compound & symmetry & theory & density [g/cm³] & mean distance to the nearest neighbour [Å] & lattice constant a [Å] & lattice constant b [Å] & lattice constant c [Å] & β of the conventional cell [°] \\
\hline
GaAl$_2$N$_2$As & Cm & r2SCAN & 4.510 & 1.998 & 11.25 & 3.403 & 4.787 & 114.4 \\